Simulation summary

Within r²SCAN+U and HSE06, MnO$_3$S (P2$_1$/c) is found to have a strongest infrared line of 854 cm-1, a strongest infrared line's intensity of 825 km/mol, a total infrared intensity of 2783 km/mol and a highest polar longitudinal frequency of 992 cm-1. Ba$_2$ZnRhO$_6$ (barium zinc rhodium oxide) (Fm$\bar{3}$m) was studied in r²SCAN and HSE06, where its strongest infrared line equals 543 cm-1, its strongest infrared line's intensity equals 5109 km/mol, its total infrared intensity equals 11912 km/mol and its highest polar longitudinal frequency equals 661 cm-1. Ba2Co(OH)6 (P21/c) was studied in r²SCAN+U and HSE06, where its strongest infrared line equals 3711 cm-1, its strongest infrared line's intensity equals 574 km/mol, its total infrared intensity equals 6187 km/mol and its highest polar longitudinal frequency equals 3719 cm-1. CdTiO$_3$ (cadmium titanium oxide) (Pmc2$_1$) was studied in DFT (r2SCAN), where its strongest infrared line equals 33 cm-1, its strongest infrared line's intensity equals 2109 km/mol, its total infrared intensity equals 9205 km/mol and its highest polar longitudinal frequency equals 762 cm-1.